Neutral germanium on the silicon site (site 2 of 4) in monoclinic ordered Sn0.25Si0.25Ge0.5 (Cm) (32-atom host supercell) was studied in r2SCAN0, where its calculated largest E_g near the Fermi energy equals 1.313 eV and its calculated energy gap between occupied and unoccupied states equals 1.313 eV.
A neutral vacancy on the lanthanum sublattice in orthorhombic LaNi4Si (Cmmm) (36-atom host supercell) was studied in HSE06, where its average DOS within approximately ±0.4 eV of the Fermi level equals 0.378 states/eV per atom.
Sc5CuSe2S6 (R3m) was studied in HSE06, where its density equals 3.448 g/cm^3, its mean nearest-neighbour (NN) spacing equals 2.469 Å, its cell length a equals 7.582 Å, its lattice parameter c equals 18.53 Å, its average bond length from S to its 4 closest atoms equals 2.547 Å and its average bond length from Se to its 4 closest atoms equals 2.649 Å.
An iodine-for-bromine substitution (site 1 of 2) in tetragonal Br5ClRb2W (I4mm) (site fraction 1/20) was studied in r²SCAN, where its average DOS within approximately ±0.4 eV of the Fermi level equals 0.823 states/eV per atom.
A neutral vacancy on the zinc sublattice in orthorhombic AlPd3Zn2Zr3 (Amm2) (27-atom cell, chemical potentials of the pure elements) was studied in HSE06 (remark: doubtful: it includes the strain energy of another functional's geometry), where its formation energy equals 2.05 eV.
Within PET-OMat-S (machine-learned potential), a neutral vacancy on the sulfur sublattice (site 3 of 3) in rhombohedral MoS3Se7Ta4 (R3m) (45-atom cell, chemical potentials of the pure elements) (remark: doubtful: it includes the strain energy of another functional's geometry) is found to have a formation energy of 3.44 eV.
Within optPBE-vdW, tetragonal NbPt9Zr2 (P4/mmm) (remark: doubtful: the average over energy may be far from the value at the Fermi level itself, and can even change the other way) is found to have an average DOS within approximately ±0.4 eV of the Fermi level of 0.703 states/eV per atom.
Within PBEsol, tetragonal AuSi2Y2 (P4/mbm) (remark: without LO-TO splitting) is found to have a highest optical phonon frequency at Γ of 381 cm⁻¹.